[PBE+D3(BJ)] strontium nitride fluoride (Sr2NF) (space group R-3m): computed E_gap = 1.52 eV
[DFT (r2SCAN)] Al2NP (space group P3m1), (11-20) slab, d_slab = 6.9 Å (remark: doubtful: it includes the strain energy of another functional's geometry): specific surface energy = 0.46 J m-2
[PBE+D3(BJ)] gallium monosulfide (GaS) (space group P-6m2), atomically thin sheet, 1-layer slab: cleavage energy Ecl = 0.29 J m-2
[hybrid DFT (HSE06)] K2HN (space group R3m): computed E_gap = 1.47 eV
[PBE+D3(BJ)] In2TeSe (space group R3m), sheet, 2 layers: cleavage energy Ecl = 0.32 J m-2
[DFT (LDA)] VCr (space group Pm-3m): density of states within about 0.4 eV of the Fermi energy = 0.884 states/eV per atom, intraband plasma frequency ωp (isotropic average) = 7.564 eV, product of resistivity and electron mean free path, averaged over directions = 5.606 10⁻¹⁶ Ω m²
[DFT (r2SCAN)] YGa2 (space group P6/mmm), neutral Y vacancy defect, cell size N_atoms = 24: density of states within about 0.4 eV of the Fermi energy = 0.408 states/eV per atom
[optB88-vdW] HfO2 (space group P21212), (010) surface, 10.3 Å film: computed minimum direct band gap = 2.673 eV [measured: bulk HfO2 (phase not stated): smallest direct gap = 5.9 eV]
[hybrid DFT (HSE06)] Cs2SnGeBrCl5 (space group Pmmm) (remark: doubtful: it includes the strain energy of another functional's geometry): formation energy referenced to the P4/mmm phases of Cs2SnGeBr6 and Cs2SnGeCl6 = -5.142 meV/atom
[DFT-PBEsol] LaLu3Zr4O14 (space group R-3m) (remark: doubtful: the cell and its end members may not have kept one structure): formation energy referenced to the Fd-3m phases of La2Zr2O7 and Lu2Zr2O7 = 5.354 meV/atom
[DFT-PBEsol] monoclinic lanthanum orthotantalate, (001) slab, d_slab = 11.5 Å: specific surface energy = 0.95 J m-2
[PBE+D3(BJ)] In3AlGa2P3As3 (space group P31m): formation energy per atom = -0.24 eV atom⁻¹